DFT results

Q: What does r2SCAN give for YSc2InN4 in Pmm2 (+2% biaxial strain in the (010) plane, other dimensions held)?
A: The strain energy Es is 12.79 meV atom⁻¹ and the average in-plane stress (tensile positive) is 8.019 GPa.

Task: estimate the PET-OMAD-S (machine-learned potential) result for Cs2GeCl5I in I4mm.
Answer: formation energy from the elements -1.39 eV per atom

Task: estimate the r2SCAN result for CrMoV2 in F-43m (+1.5% biaxial strain in the (001) plane) (remark: without LO-TO splitting).
Answer: highest-frequency Γ mode without LO–TO splitting 304 cm⁻¹

Q: What does PBEsol give for Zr6CdGa in Pm-3?
A: The ρ(300 K) is 28.5 micro-ohm cm.

Task: estimate the r2SCAN result for antiperovskite CuCo3N.
Answer: density of states within about 0.2 eV of the Fermi energy 0.388 states/eV per atom, electron spin polarization in an energy window around EF -58.53 % and largest single-site spin moment (m_max) 1.638 Bohr magnetons

Q: What does r2SCAN give for GaIn2PAs2 in I-4m2?
A: The lowest optical phonon frequency at Γ (imaginary shown as negative) is 61.22 cm⁻¹, the average κL at 300 K is 24.43 W/(m·K), the 300 K lattice thermal conductivity (LTC) transverse to the c axis is 26.36 W/(m·K), the c-axis phonon thermal conductivity κph at T = 300 K is 20.57 W/(m·K) and the lattice thermal conductivity (κxx + κyy + κzz)/3 at 300 K with one isotope per element is 24.56 W/(m·K).

Task: estimate the B3LYP result for Ga4In2PAs5 in Pmm2 (-3.6% uniaxial strain along [001]).
Answer: mean atomic volume 25.0 Å³/atom

Q: What does r2SCAN give for Zn5MgTe6 in P-31m?
A: The density of states within about 0.4 eV of the Fermi energy is 0.304 states/eV per atom.

Q: What does vdW-DF-cx give for Nb2Sr2O7 in C2/m?
A: The effective mass of electrons is 1.88 m_e.

Q: What does rMS-RPBEl give for NbW4TiC6 in P-6m2?
A: The density of states within about 0.4 eV of the Fermi energy is 0.404 states/eV per atom, the electron spin polarization in an energy window around EF is 15.06 % and the largest single-site spin moment (m_max) is 0.417 Bohr magnetons.

Task: estimate the PBEsol0 result for Be4KAs3 in P4/mmm.
Answer: calculated direct gap Eg,dir 2.198 eV

Q: What does SevenNet-l3i5 (machine-learned potential) give for InAl4N2P3 in R3m (+1% biaxial strain in the (10-10) plane)?
A: The strain energy Es is 1.380 meV atom⁻¹ and the average in-plane stress (tensile positive) is 1.305 GPa.

Q: What does HSEsol give for In4BAs2PSb2 in Cm (remark: doubtful)?
A: The effective mass of electrons is 0.05 m_e.

Task: estimate the r2SCAN+SOC result for K4Na3LiS2Se2 in Fmm2.
Answer: mean atomic volume 26.3 Å³/atom

Task: estimate the HSE06 result for Ti5VCN5 in P3m1.
Answer: formation energy from the elements -1.58 eV per atom

Q: What does HSE06 give for Ag2InGaSeTe3 in P1 (at 4 GPa) (remark: without LO-TO splitting)?
A: The highest-frequency Γ mode without LO–TO splitting is 248 cm⁻¹.